DFT results

With TASK on r²SCAN geometries, we obtain for silicon-doped InAlP2 (P-4m2) containing 6.8×10²⁰ cm⁻³ of substitutional Si_In (6.25% of that sublattice) (ordered alloy phase, periodic dopants in the neutral charge state, undoped r2SCAN lattice vectors, spin-orbit effects omitted) (remark: the same calculation in HSE06 missed its lab check; the band is ill-defined at some k-points; the sampled k-points may miss some valleys) a height of the Fermi level above the valence band top of 2.644 eV, an electron optical effective mass of 0.498 m_0 and an ωp (unscreened) of 1.37 eV.

Calculations on an O atom (bonded to 3 In and 1 Zn; 3.46 Å from the defect) at interstitial H (charge -1; as H on metal; nearest metals Zn at 1.8 Å, In at 1.9 Å, Zn at 2.3 Å, Zn at 2.9 Å and In at 3.5 Å) in amorphous indium-zinc oxide (2:1 In:Zn) with HSE06 on r²SCAN geometries (remark: such values missed their lab check; a learned potential made the glass; usually not the lowest form at this charge) yield a C_Q(¹⁷O) of 1.75 MHz.

With ωB97M-V//ωB97X-D3(BJ), we obtain for dissociative electron ionization of gaseous Mn(SiH3)(CO)5 to CO, rearranged Mn(SiH3)(CO)4⁺ and 2e⁻ (remark: not checked against measurements; far from the other functionals) a 0 K thermochemical threshold energy of 9.23 eV.

Calculations on Zn(C2H5)2 on O-precovered Ru(0001) (9.8 O/nm²) (supercell area of 1.02 nm²) with RPBE//rev-vdW-DF2 (remark: the same calculation in rev-vdW-DF2 missed its lab check on clean surfaces; it may split as it lands) yield a surface binding energy of the adsorbate, Eb (negative if bound) of 0.24 eV.

With HISS, we obtain for silicon dangling bond backed by one germanium, one oxygen and one silicon atom near the interface of HfO2/SiO2 on Si0.75Ge0.25(001) strained to the silicon lattice (0.6 Å into the Si0.75Ge0.25 from interface 1, the upper (001) face of Si0.75Ge0.25 against SiO2, total charge 0, reaction: Si-H + H2S → Si-SH + H2) (remark: one path at one site in one model; an end point may not be fully relaxed; the products have a lower arrangement; not checked against measurements) an Ea,rev of 2.50 eV.

With r²SCAN+rVV10//rev-vdW-DF2, we obtain for the reaction SiH3N(CH3)2* → SiH2N(CH3)2* + H* on Si-terminated tetragonal WSi2(112) precovered with 4.8 CH3 per nm² (1.24 nm² cell) (remark: the same calculation in rev-vdW-DF2 missed its lab check on clean surfaces' barriers; the surface itself rearranges) an intrinsic activation energy of the surface step, from the adsorbed reactant of 1.35 eV and a saddle-point energy with respect to the gaseous reactant of 1.01 eV.

With PBEsol, we obtain for nickel substituting for aluminum at the Σ3 (112)[1-10] symmetric tilt grain boundary in L1_2 Al3Sc (solute coverage of one atom per 1.64 nm²) (remark: not checked against measurements; the cut leaves faces that lie above the crystal's plain ones) a change in Griffith work of interfacial separation per solute atom (Rice-Wang, negative if embrittling), solute kept at the site where cleavage finds it of 0.62 eV.

Calculations on In_5 on hydroxylated monoclinic HfO2(-111), terminal OH density 2.3 nm⁻², bridging OH density 2.3 nm⁻² (lowest-energy structure found, unreacted with the surface) with r²SCAN+rVV10 (remark: this method missed its lab check) yield a binding energy per atom relative to isolated adatoms (positive = bound) of 0.35 eV, a detachment energy of one atom to an isolated adatom of 0.76 eV, an Eb = (E_slab + n E_atom − E_cluster/slab)/n of 1.96 eV and an E_3 + E_2 − EN (adsorbed clusters, N the total number of atoms) of 0.88 eV.

Calculations on an ordered monolayer of the carboxylic acid C12H24O3 (R-COOH → RCOO* + ½ H2, R = 11-hydroxyundecyl) on unmodified TiN (100) surface (coverage 4.48 molecules nm⁻², 2 per surface cell) with BEEF-vdW on rev-vdW-DF2 geometries (remark: not checked against measurements) yield a reaction energy per molecule relative to the uncoated surface and gas-phase molecules (negative = favorable) of -2.92 eV and a bare-substrate work function of 3.14 eV.

Calculations on an O atom (bonded to 3 Ga; 2.85 Å from the defect) at an O vacancy (charge 0; the missing O was bonded to 3 Ga; nearest metals Ga at 1.4 Å, Ga at 1.6 Å, Ga at 2.0 Å, Ga at 2.8 Å and Zn at 3.1 Å) in amorphous gallium-zinc oxide (5:1 Ga:Zn) with HSE06 on r²SCAN geometries (remark: such values missed their lab check; a learned potential made the glass) yield a C_Q(¹⁷O) of 3.91 MHz.

With RPBE, we obtain for Cu segregated at the Σ5 (210)[001] symmetric tilt grain boundary in bcc W (solute coverage of one atom per 0.90 nm²) (remark: only its sign in r2SCAN was checked against measurements) a Rice-Wang change in work of separation per solute atom, solute at its most stable site on either fracture surface (negative if embrittling) of -0.88 eV.

Calculations on a Ga atom (bonded to 4 O and 1 H; to 4 O without the defect; 1.86 Å from the defect) at an O vacancy with one H 2.9 Å away (charge -1; as H on metal; the missing O was bonded to 2 Ga and 1 Zn; the metals nearest to the vacant site are In at 2.1 Å, In at 2.1 Å, Zn at 2.2 Å, Zn at 3.3 Å and Ga at 3.4 Å) in a-InGaZnO (In:Ga:Zn = 2:1:2) with r2SCAN (remark: such values missed their lab check; a learned potential made the glass; it may ionize in a larger cell; metals trap two of the electrons, and in HSE06 such forms are almost never as stable as charge +1; includes a lasting rearrangement of the glass) yield a gallium-71 quadrupolar coupling C_Q of -20.5 MHz and a ηQ of 0.10.